DFT results

Pb₇S₅Se₂ (space group C2/m), under biaxial strain of -1.5% in the (001) plane | PET-MAD-S 1.6 (machine-learned potential) | total energy per atom referenced to zero strain 3.235 meV per atom | average in-plane normal stress (+ tensile, − compressive) -1.263 GPa